Computed values

Task: estimate the r2SCAN+rVV10 result for PdSeO4 in C2/c.
Answer: calculated Kane energy at the minimum direct band gap 0.01 eV

Task: estimate the PBEsol result for OsPdAs4 in Fdd2.
Answer: magnetic moment 0.00 μB/atom

Q: What does r2SCAN+rVV10 give for TlScMo2O8 in P-3m1?
A: The calculated Eg is 3.72 eV.

Q: What does PBEsol with the coupling to phonons give for YbMgGa4 in P-6m2?
A: The Sommerfeld coefficient is 5.17 mJ/(mol K²).

Q: What does a learned potential, quasi-harmonic to first order, on a structure that the potential relaxed and DFT didn't give for SmSnGe in Cmcm?
A: The direction-averaged linear CTE at 300 K (MLIP) is 13.4 ×10⁻⁶ K⁻¹, the mean linear thermal expansion coefficient from 300 to 1000 K predicted by a machine-learning potential is 13.7 ×10⁻⁶ K⁻¹, the average Grüneisen parameter at 300 K from a machine-learning potential is 1.55, the MLIP-predicted isochoric thermal pressure coefficient at 300 K is 2.57 MPa/K, the linear thermal expansion coefficient along the a axis at 300 K from a machine-learning potential is 12.1 ×10⁻⁶ K⁻¹ and the b-axis CTE at 300 K (ML potential) is 15.9 ×10⁻⁶ K⁻¹.

Experiment gives RuAsP (loellingite, Pnnm) a density of 7.41 g/cm³ (298 K).
Q: What does r2SCAN+rVV10 give for RuAsP in Pmn21?
A: The crystallographic density Dx is 7.35 g cm⁻³, the ΔE vs. competing phases is 6 meV atom⁻¹ and the cohesive energy is 5.01 eV atom⁻¹.

Q: What does r2SCAN give for LiSc(TeO3)2 in R3?
A: The average volume per atom is 15.9 Å³/atom.

Q: What does r2SCAN+rVV10 with independent particles and G0W0's gap, at 1064 nm give for InGeTe3 in P-31m?
A: The birefringence Δn at 1064 nm for a photon energy below the direct gap is 0.387 and the refractive index n at 1064 nm (below the direct band gap) is 3.61.

Task: estimate the r2SCAN result for RbAu3Se2 in P-3m1.
Answer: ε∞ (r2SCAN) 6.58

Q: What does r2SCAN+rVV10, for the best-conducting or the mean polarisation give for Hg3I in Cmmm?
A: The threshold energy for interband transitions to give ε″ = 1 (most conductive or averaged polarisation) is 0.98 eV and the lowest plasmon energy (best-conducting or mean polarization) is 1.00 eV.

Task: estimate the HSE06 result for CaZnF4 in I41/a.
Answer: calculated Eg 7.76 eV

Task: estimate the r2SCAN+rVV10 result for KNa2Li2Bi4 in I4/mmm.
Answer: crystallographic density Dx 6.48 g cm⁻³, ΔE vs. competing phases 37 meV atom⁻¹, cohesive energy 2.28 eV atom⁻¹ and total DOS at the Fermi energy 0.29 per eV per atom